When AlIn₃P₄ (space group P4̄m2, tetragonal) is calculated with DFT-r2SCAN, the lowest Γ-point phonon frequency excluding acoustic modes (imaginary reported as negative) is 63.54 cm⁻¹, the Tr(κL)/3 at 300 K is 32.73 W/m-K, the lattice contribution to the thermal conductivity normal to the c axis at 300 K is 36.15 W/m-K, the κL,c(300 K) is 25.87 W/m-K and the mean phonon thermal conductivity κph at 300 K, excluding phonon-isotope scattering is 32.84 W/m-K.